First-principles data

Within r²SCAN+rVV10, the etch step (*Si)3SiH + HBr(g) → (*Si)3SiBr + H2(g) (HBr replacing H) on Si(111), with one H on each top Si atom (1.15 nm² cell) is found to have a new Si–Br bond length in the product of 2.26 Å.

The etch step (*Ge)(*GeH)(*Si)Si(OH) + HBr(g) → (*Ge)(*GeH)(*Si)SiBr + H2O(g) (HBr replacing OH) on Si0.5Ge0.5(100) surface with OH on the Si atom and H on the Ge atom of every dimer, on alternating sides of the dimer row (scission of the 1.66 Å bond at the Si center initially coordinated by one O (1.66 Å), one Si (2.36 Å) and two Ge (2.40, 2.47 Å), 1.22 nm² cell) was studied in r²SCAN+rVV10 (remark: one random arrangement of the alloy), where its new Si-Br bond length in the product equals 2.25 Å.